Calculated properties

BaBiSbO6 [P-31c] was studied in r2SCAN, where its relative change in cell parameter a (%) for a relative volume change of 1% equals 0.16 and its percent change in lattice parameter c per 1% change in volume equals 0.67.

chromium arsenate [Imma] was studied in r2SCAN+U, where its mean on-site force constant Φ_ii of Cr equals 365 N/m, its mean on-site force constant Φ_ii of As equals 757 N/m and its mean on-site force constant Φ_ii of O equals 289 N/m.